| formula | space group | case | functional | ΔE$_{sub}$ [eV] |
|---|---|---|---|---|
| Pt7Pd | Fm-3m | Al substituting for Pt (next to 12 Pt), 1 in 28 | r²SCAN+SOC | -2.81 |